{"formula": "AlInGa2O6 (aluminum indium gallium oxide)", "sg": "Cm", "xc": "HSE06+D3(BJ)", "compression modulus [GPa]": 83}
{"formula": "Mg2Al2Se3Te2", "sg": "P-3m1", "xc": "rev-vdW-DF2", "compression modulus [GPa]": 33}
{"formula": "half-Heusler MgPtSb", "xc": "PBEsol", "atomic volume [Å³/atom]": 20.6}
{"formula": "RbMg4PAs2", "sg": "P4/mmm", "xc": "PBEsol", "heat of formation [eV/atom]": -0.63}
{"formula": "Mg2B2C", "sg": "C2/m", "xc": "HSEsol", "calculated band-gap energy [eV]": 0.00}
{"formula": "Ba2LaBiO6 (barium lanthanum bismuth oxide)", "sg": "C2/m", "xc": "r2SCAN", "remark": "without LO-TO splitting", "ω_max(Γ) [cm-1]": 647}
{"formula": "intermetallic VRh2Ni", "sg": "P4/mmm", "xc": "SevenNet-l3i5 (machine-learned potential)", "compression modulus [GPa]": 225}
{"formula": "HfZrO4 (hafnium zirconium oxide)", "sg": "Pmn21", "xc": "r2SCAN", "atomic volume [Å³/atom]": 9.9}
{"formula": "SrAlInSnO6", "sg": "R3", "xc": "PBEsol", "remark": "doubtful", "hole effective mass (harmonic mean over directions) [m₀]": 2.382}
{"formula": "RhAsSe", "sg": "Pca21", "experiment": "RhAsSe (pyrite type, Pa-3): density = 8.16 g/cm³ (298 K, X-ray density)", "xc": "r2SCAN", "calculated density [g/cm³]": 8.014, "average nearest-neighbor distance ⟨d_NN⟩ [Å]": 2.439, "cell length a [Å]": 5.966, "length of lattice vector b [Å]": 5.990, "lattice constant c [Å]": 5.956, "mean distance d_avg of the 4 nearest atoms from the Se site [Å]": 2.506}
{"formula": "BaCuP (barium copper phosphide)", "sg": "P63/mmc", "xc": "PET-MAD-S 1.6 (machine-learned potential)", "atomic volume [Å³/atom]": 23.3}
{"formula": "Hf2Ti2C (hafnium titanium carbide)", "sg": "P-3m1", "xc": "MACE-MPA-0 (machine-learned potential)", "atomic volume [Å³/atom]": 17.0}
{"formula": "Sr2Fe3O5 (strontium iron oxide)", "sg": "Cmmm", "case": "in the Sr2Cu3O5 lattice", "xc": "PBEsol", "frequency of the lowest Γ-point optical mode (negative values denote imaginary frequencies) [cm-1]": 79.63}
{"formula": "AuAg2Sn", "sg": "P4/mmm", "xc": "PET-OMat-S (machine-learned potential)", "remark": "without LO-TO splitting", "ω_max(Γ) [cm-1]": 132}
{"formula": "Rb2Te", "sg": "P4/nmm", "xc": "LDA", "heat of formation [eV/atom]": -0.98}
{"formula": "In2PAs", "sg": "R-3m", "xc": "r2SCAN", "hole effective mass (harmonic mean over directions) [m₀]": 0.104}
{"formula": "In4Te2SeS", "sg": "R3m", "xc": "rVV10", "frequency of the lowest Γ-point optical mode (negative values denote imaginary frequencies) [cm-1]": 19.98}
{"formula": "ScCuHfS4", "sg": "Imma", "xc": "PBEsol", "heat of formation [eV/atom]": -1.48}
{"formula": "BaPt2As (barium platinum arsenide)", "sg": "I-42d", "xc": "LDA", "remark": "doubtful", "density of states within about 0.2 eV of the Fermi energy [states/eV per atom]": 0.276}
{"formula": "intermetallic Co2PtNiAl2", "sg": "P4mm", "xc": "AM05", "calculated band-gap energy [eV]": 0.00}
{"formula": "Ag2LaSi2", "sg": "P4/mmm", "xc": "r2SCAN", "density of states within about 0.2 eV of the Fermi energy [states/eV per atom]": 0.399, "Drude ħω_p (rms average over x, y and z) [eV]": 5.455, "unscreened plasma energy in the basal plane [eV]": 4.812, "ħω_p,c [eV]": 6.553, "direction-averaged ρλ [10⁻¹⁶ Ω m²]": 12.91, "ρλ figure of merit for basal-plane transport [10⁻¹⁶ Ω m²]": 15.87}
{"formula": "intermetallic TiRu2RhAl2", "sg": "Cmmm", "case": "-1.2% uniaxial strain parallel to [010]", "xc": "HSE06", "frequency of the lowest Γ-point optical mode (negative values denote imaginary frequencies) [cm-1]": 145.8}
{"formula": "Nb3S2 (niobium sulfide)", "sg": "I4/mmm", "xc": "r2SCAN+D3(BJ)", "frequency of the lowest Γ-point optical mode (negative values denote imaginary frequencies) [cm-1]": 83.05}
{"formula": "DyYV2O8 (dysprosium yttrium vanadium oxide)", "sg": "I-4m2", "xc": "PBEsol", "calculated density [g/cm³]": 5.065, "average nearest-neighbor distance ⟨d_NN⟩ [Å]": 1.804, "cell length a [Å]": 7.108, "lattice constant c [Å]": 6.246, "mean nearest-neighbour (NN) distance of yttrium for a coordination number of 8 [Å]": 2.353, "mean nearest-neighbour (NN) distance of dysprosium for a coordination number of 8 [Å]": 2.357}